[PBE0-D3(BJ) on r2SCAN+rVV10 geometries] GeS₂ with an amorphous structure, one triplet O2 molecule (remark: not checked against measurements; a learned potential made the glass; the search can miss sites where the gas takes an electron or reacts; in some cells one of the path's saddles is unconfirmed, so the barrier may be too low, or the top is approximate, as no saddle converged): permeation energy barrier ΔE_perm (top of the easiest pathway through the glass, with the free gas as zero), median value for 5 cells = 0.31 eV, diffusion energy barrier ΔE_diff (top of the easiest pathway through the glass, with the lowest-energy site as zero), median value for 5 cells = 0.53 eV